Computed values

An arsenic monovacancy in zincblende aluminum arsenide in F-43m (charge -1, atom: Al with 3 As at 2.48 to 2.68 Å and 1 Al at 2.86 Å, 2.1 Å from the defect) was studied in r2SCAN ΔSCF (remark: such values missed their lab check, which had only other elements), where its core-level Al 2p binding-energy shift (relative to the perfect crystal) equals -0.53 eV, its initial-state part of the Al 2p shift (relative to the perfect crystal) equals -0.26 eV and its final-state (screening) part of the Al 2p shift (relative to the perfect crystal) equals -0.27 eV. A Zn atom (bonded to 4 O at 1.87 to 2.07 Å) in amorphous InGaZnO4 (melt-quench model no. 7, without defects) was studied in LAK on r2SCAN geometries (remark: such values missed their lab check; a learned potential made the glass; the sign means little, as η is near 1), where its quadrupole coupling C_Q of ⁶⁷Zn equals 23.7 MHz. Ag migration by the vacancy mechanism in Mo in Im-3m (on Mo's site, paired with a vacancy of Mo) was studied in DFT (r2SCAN), where its Bader charge of Ag (at the transition state) equals -0.54 e, its magnetic moment of Ag (at the transition state) equals 0.0 μB, its relaxation volume (at the transition state) equals -5.0 Å³ and its shortest Ag-Mo distance (at the transition state) equals 2.71 Å. Within r2SCAN+rVV10, the reaction Be (adatom) + In (top layer) → Be (top layer) + In (adatom) (an adatom's exchange into the top layer) on adsorbate-free InP(110) (1.47 nm² supercell) (remark: not checked against measurements) is found to have a reaction energy of -1.24 eV. Br bound to the Ti vacancy in titanium disilicide in Fddd (Br coordinated by 4 Ti and 10 Si, one Si displaced from its lattice site onto the Ti sublattice) was studied in DFT (r2SCAN), where its vibrational energy ħω of Br in the fixed host (lowest of three modes) equals 20 meV, its vibrational energy ħω of Br in the fixed host (middle of three modes) equals 22 meV and its vibrational energy ħω of Br in the fixed host (highest of three modes) equals 23 meV. the gas-phase dissociation SiBr(NMe2) → SiBr + NMe2 was studied in ωB97M-V//ωB97X-D3(BJ) (remark: not checked against measurements), where its bond dissociation energy at 0 K equals 4.03 eV. one Li atom on suspended single-layer 1H-WSe2 with a vacancy cluster of one W plus three nearest-neighbour Se atoms, cut from the top face (adsorption from the upper side, relaxed) was studied in r2SCAN+rVV10 (remark: this method missed its lab check), where its height above the sheet's mid-plane equals 0.67 Å. The fluorine-fluorine pair (F_O–F_O) in alpha-quartz silica (charge +1, spin 1/2, about C1 symmetry, nucleus: F with 2 Si at 1.68 to 1.86 Å, part of the defect, 4.56 Å from the atom with the most spin) was studied in hybrid DFT (HSE06) (remark: this charge is never the stable one), where its net spin on the atom (in its Voronoi cell) equals 0.001 electrons. the gas-phase reaction HCl + Si(CH3)(OSiH3)3 → CH4 + SiCl(OSiH3)3 (second reactant: a molecular model of a methyl; surface modeled: a low-k organosilicate) was studied in transition-state theory with Eckart tunneling on ωB97M-V//ωB97X-D3(BJ) (remark: not checked against measurements), where its log10 of the rate constant in cm³ molecule⁻¹ s⁻¹ (100 °C, high-pressure limit) equals -36.2, its log10 of the rate constant in cm³ molecule⁻¹ s⁻¹ (200 °C, high-pressure limit) equals -31.4, its log10 of the rate constant in cm³ molecule⁻¹ s⁻¹ (300 °C, high-pressure limit) equals -28.3 and its log10 of the rate constant in cm³ molecule⁻¹ s⁻¹ (400 °C, high-pressure limit) equals -26.0. gaseous MoMe(CO)2⁻ (anion of: dicarbonyl(methyl)molybdenum) was studied in ωB97M-V//ωB97X-D3(BJ) (remark: a ground state's spin is unsure), where its ground-state spin multiplicity equals 3. Within transition-state theory on rev-vdW-DF2//r2SCAN+rVV10, phenylphosphonic acid adsorbed on amorphous Al2O3 with 7.2 OH per 100 Å² of surface (1.11 nm² surface unit cell, gas-phase pressure of 10 Pa) (remark: not checked against measurements; includes a surface proton's move; one patch of a glass that a learned potential made; the slab has a lower form) is found to have a log10 of the equilibrium fractional coverage by the intact molecule, ignoring reactions (250 °C) of 0.0. SiC in P63mc (4H polytype, in uniaxial strain normal to (10-10), lateral lattice held) was studied in RPBE, where its true tensile stress (at 1.2% tensile strain) equals 5.56 GPa, its true tensile stress (at 3% tensile strain) equals 13.4 GPa, its true tensile stress (at 6% tensile strain) equals 24.9 GPa, its true tensile stress (at 9% tensile strain) equals 34.3 GPa, its true tensile stress (at 12% tensile strain) equals 41.6 GPa and its true tensile stress (at 15% tensile strain) equals 45.9 GPa. aqueous-phase Si–H bond scission by H2O with HF assistance in the Si model cluster SiH(SiH3)2-H (associative attack at 1 molar etchant, with 3 more water molecules included explicitly) was studied in ωB97M-V/SMD//B3LYP-D4 (remark: this method missed its lab check), where its Gibbs energy barrier at 25 °C (largest rise from the reactants or any minimum reached first) equals 134.3 kJ/mol, its log10 of the Eyring rate per bond in s⁻¹ (25 °C, 1 mol/L of etchant) equals -10.7 and its log10 of the second-order Eyring rate constant per bond in L mol⁻¹ s⁻¹ (25 °C, dilute limit) equals -10.7. An O atom (bonded to 3 In and 1 Ga; 3.20 Å from the defect) at an O vacancy (charge 0; the missing O was bonded to 1 In and 2 Ga; nearest metals Ga at 1.5 Å, Ga at 1.6 Å, In at 2.3 Å, In at 3.5 Å and Ga at 3.6 Å) in amorphous indium gallium oxide with an atomic In:Ga ratio of 1:1 was studied in DFT (r2SCAN) (remark: such values missed their lab check; a learned potential made the glass; includes a lasting rearrangement of the glass; the sign means little, as η is near 1), where its quadrupole coupling C_Q of ¹⁷O equals 2.27 MHz and its field-gradient asymmetry η equals 0.99. An O atom (bonded to 1 H at 0.99 Å and 2 In at 2.03 to 2.08 Å; bonded to the added H; 1.2 Å into the amorphous InGaZnO4 from the interface) at an O vacancy with added H (charge +3; 1.8 Å into the amorphous InGaZnO4 from the interface) in a stack of amorphous SiO2 film on amorphous InGaZnO4 was studied in r2SCAN ΔSCF on HSE06 geometries (remark: atoms' shifts narrowly missed their lab check; one small model of the interface; includes a wider rearrangement of the stack; atoms move off their sites; the passivant doesn't stay bonded at the defect), where its core-level O 1s binding-energy shift (relative to the same atom without the defect) equals 2.89 eV. Within scalar-relativistic r2SCAN, an isolated Zr⁰–Ag⁰ atom pair (lowest-energy electronic state found) is found to have a highest occupied orbital energy (0.3 Å apart) of -4.41 eV, a highest occupied orbital energy (0.35 Å apart) of -4.42 eV, a highest occupied orbital energy (0.4 Å apart) of -3.14 eV, a highest occupied orbital energy (0.45 Å apart) of -3.37 eV, a highest occupied orbital energy (0.5 Å apart) of -3.74 eV and a highest occupied orbital energy (0.6 Å apart) of -3.22 eV. The reaction SiMe2(NMe2)2 → SiMe2(NMe2)* + NMe2* (dissociative adsorption) on TiN(100) surface without adsorbates (1.16 nm² supercell) was studied in rev-vdW-DF2//r2SCAN+rVV10 (remark: r2SCAN+rVV10 missed its lab check on barriers; crowded by its periodic images; its electronic state is in doubt), where its activation barrier (from the adsorbed state) equals 0.45 eV and its overall barrier (largest rise from any state to a later one) equals 0.45 eV. the reaction CH3Cl* → CH3* + Cl* on Si-terminated Mo3Si(110) was studied in RPBE//rev-vdW-DF2 (remark: not checked against measurements), where its reaction energy (each species adsorbed separately) equals -1.22 eV. Within HSE06 on r2SCAN+rVV10 geometries, ZrO2:Sr (Pca2₁, 3.12% cation-site substitution, 1.56% of O sites vacant for charge balance) ((001)-oriented film at +2% epitaxial strain, biaxial, one Zr31SrO63 special quasirandom structure, uniform switching in which polar layers become spacers and vice versa) (remark: not checked against measurements; the path passes a structure below both polar states; may be too low, as this method's own top may lie elsewhere) is found to have a switching barrier of 9.9 meV per formula unit. Within RPBE, F at the Σ9 (221)[1-10] symmetric tilt grain boundary in fcc Ir (one solute atom per 0.89 nm²) (remark: only its sign in r2SCAN was checked against measurements) is found to have a Rice-Wang change in the work of separation per solute atom (negative if embrittling) (solute at its most stable site on either fracture surface) of -3.26 eV. A Cl atom (in AlCl2; bonded to Al; Cl-Al 2.13 Å) of reacted AlCl3 (split into AlCl2F (with F from the slab, on F) and Cl (on Si)) on Si(100)-(2×1), with one F on each dimer atom (coverage 0.85 per nm²) was studied in r2SCAN+rVV10 (remark: other products may be lower), where its height above the adsorbate-free surface's top heavy atom equals 0.1 Å. Ga-site Al with added H close to the a-HfO2/a-InGa3Zn2O8 interface (d_int = 1.1 Å (in a-InGa3Zn2O8, from interface #1)) was studied in DFT (r2SCAN) (remark: one site in one model; shallow levels aren't counted), where its stable charge across the gap of amorphous InGa3Zn2O8 equals 1 e. antipolar orthorhombic (Pbca) Hf0.5Zr0.5O2 co-doped with 3.12 cat.% La and 3.12 cat.% Ta (zero pressure, one Hf15Zr15LaTaO64 SQS) was studied in DFT-PBEsol (remark: not checked against measurements), where its shortest edge of the pseudocubic cell equals 5.024 Å, its middle edge of the pseudocubic cell equals 5.074 Å and its longest edge of the pseudocubic cell equals 5.242 Å. Within HISS, an O vacancy near the interface of Hf0.5Zr0.5O2/SiO2 on Si(001) (0.9 Å into the amorphous Hf0.5Zr0.5O2 from interface 3, the second interface of SiO2 with Hf0.5Zr0.5O2, at a site bonded to 1 Si + 2 Zr) (remark: one site in one model; the glass itself may hold the carrier; includes a wider rearrangement of the stack; not converged with the cell's size; a lower structure may be missing; the same calculation in HSE06 missed its lab check) is found to have a transition level above valence band of Si (+2/0) of 0.86 eV.